Simulation summary

Task: estimate the r²SCAN result for La3B2N4 in Immm.
Answer: density 6.41 g/cm^3, energy relative to competing phases -17 meV atom⁻¹, energy of cohesion 6.32 eV per atom and DOS at the Fermi level 0.12 per eV per atom
In experiments on it, the density is 6.42 g/cm³ (orthorhombic, calculated from X-ray cell, X-ray diffraction).

Q: What does r²SCAN+rVV10 give for As3 In4 S1 in I-42m?
A: The density is 5.19 g/cm^3, the energy relative to competing phases is 112 meV atom⁻¹, the energy of cohesion is 3.19 eV per atom and the DOS at the Fermi level is 0.25 per eV per atom.

Q: What does r²SCAN give for Hf3SiO8 in C2?
A: The density is 9.05 g/cm^3 and the energy of cohesion is 7.44 eV per atom.

Q: What does r²SCAN give for Ba4 Hf1 O6 in R-3c?
A: The density is 6.80 g/cm^3, the energy relative to competing phases is 58 meV atom⁻¹ and the energy of cohesion is 5.99 eV per atom.

Task: estimate the r²SCAN result for monoclinic Ga2S3 in Cc.
Answer: density 3.56 g/cm^3, energy relative to competing phases -32 meV atom⁻¹ and energy of cohesion 3.72 eV per atom
When it is measured, the density is 3.7 g/cm³ (monoclinic, 298 K) and the cohesive energy is 3.92 eV per atom (heats of formation).

Task: estimate the rev-vdW-DF2 result for Li1 N1 O3 in R-3c.
Answer: density 2.39 g/cm^3 and energy relative to competing phases -267 meV atom⁻¹
When Li1 N1 O3 (R-3c) is measured, the density is 2.38 g/cm³ (given as specific gravity).

Q: What does r²SCAN give for B4 Ba5 F2 O10 in C2/c?
A: The density is 4.87 g/cm^3, the energy relative to competing phases is 0 meV atom⁻¹ and the energy of cohesion is 6.26 eV per atom.

Q: What does r²SCAN give for Ge2 Mg1 Sm2 in P4/mbm?
A: The density is 6.63 g/cm^3, the energy relative to competing phases is -56 meV atom⁻¹ and the DOS at the Fermi level is 0.30 per eV per atom.

Q: What does r²SCAN give for Si4 Ta3 in I4/mmm?
A: The density is 10.28 g/cm^3, the energy relative to competing phases is 191 meV atom⁻¹, the energy of cohesion is 6.38 eV per atom and the DOS at the Fermi level is 0.38 per eV per atom.

Task: estimate the r²SCAN result for B4 Mo1 Sc1 in P6/mmm.
Answer: density 5.54 g/cm^3, energy relative to competing phases 74 meV atom⁻¹, energy of cohesion 6.44 eV per atom and DOS at the Fermi level 0.31 per eV per atom

Q: What does r²SCAN+rVV10 give for wurtzite GaP?
A: The density is 4.16 g/cm^3, the energy relative to competing phases is 10 meV atom⁻¹ and the energy of cohesion is 3.79 eV per atom.
As measured, GaP (zincblende, F-43m) has a density of 4138 kg/m³ (298 K) and a cohesive energy of 174 kcal/mol.

Task: estimate the r²SCAN result for Nb3 O9 Y1 in Pmc21.
Answer: density 4.97 g/cm^3, energy relative to competing phases 61 meV atom⁻¹ and energy of cohesion 6.86 eV per atom

Q: What does r²SCAN+rVV10 give for F6 Ga2 Zr1 in P-3m1?
A: The density is 3.47 g/cm^3, the energy relative to competing phases is 179 meV atom⁻¹ and the energy of cohesion is 4.89 eV per atom.

Task: estimate the r²SCAN+U result for ZnMnSi2O6 in P21/c.
Answer: density 4.13 g/cm^3 and energy relative to competing phases 20 meV atom⁻¹

Q: What does r²SCAN give for Bi1 Ni2 S1 in P4/nmm?
A: The density is 8.67 g/cm^3, the energy relative to competing phases is 235 meV atom⁻¹, the energy of cohesion is 3.68 eV per atom and the DOS at the Fermi level is 0.75 per eV per atom.

Task: estimate the r²SCAN+rVV10 result for Hg2 Mg1 Se3 in Imm2.
Answer: density 6.56 g/cm^3, energy relative to competing phases 36 meV atom⁻¹ and energy of cohesion 2.52 eV per atom

Q: What does r²SCAN give for ordered SrSe0.75S0.25 in R-3m?
A: The density is 4.28 g/cm^3, the energy relative to competing phases is 4 meV atom⁻¹ and the energy of cohesion is 4.61 eV per atom.

Q: What does r²SCAN give for B2 Cs2 O6 Zr1 in R-3m?
A: The density is 4.49 g/cm^3, the energy relative to competing phases is -5 meV atom⁻¹ and the energy of cohesion is 6.11 eV per atom.

Task: estimate the r²SCAN result for Bi1 Mo1 O4 in P-1.
Answer: density 7.64 g/cm^3, energy relative to competing phases 73 meV atom⁻¹ and energy of cohesion 4.98 eV per atom

Q: What does r²SCAN+rVV10 give for H1 Mg1 Na3 O8 P2 in P-1?
A: The density is 2.95 g/cm^3, the energy relative to competing phases is -13 meV atom⁻¹ and the energy of cohesion is 4.97 eV per atom.

Q: What does r²SCAN give for Mo3 Nb4 Ti1 in Pmmm?
A: The density is 8.72 g/cm^3, the energy relative to competing phases is 21 meV atom⁻¹, the energy of cohesion is 5.98 eV per atom and the DOS at the Fermi level is 0.94 per eV per atom.

Q: What does r²SCAN give for Bi2O2(SO3) in Pc?
A: The density is 6.87 g/cm^3, the energy relative to competing phases is 69 meV atom⁻¹ and the energy of cohesion is 4.06 eV per atom.

Q: What does r²SCAN give for Ga1 O4 Ru1 in P21/c?
A: The density is 6.28 g/cm^3, the energy relative to competing phases is 5 meV atom⁻¹ and the energy of cohesion is 4.86 eV per atom.

Task: estimate the r²SCAN result for La2N2S in C2/c.
Answer: density 5.86 g/cm^3, energy relative to competing phases -45 meV atom⁻¹ and energy of cohesion 5.87 eV per atom